Calculated properties

compound	symmetry	system	functional	result	experimental value
MoWTe2Se2	P-6m2	vanadium on the W site	r²SCAN+rVV10 with HSE06 band edges	acceptor level (−/0) above Ev 0.07 eV; acceptor level (−/0) below Ec 0.98 eV	-
tetragonal strontium titanium trioxide (101) surface	I4/mcm	top layer a half-occupied layer of SrO3, then Ti, SrO3 and Ti, from the bulk band edges	HSE	electron affinity (EA) 3.55 eV	SrTiO3 (Pm-3m): electron affinity 3.9 eV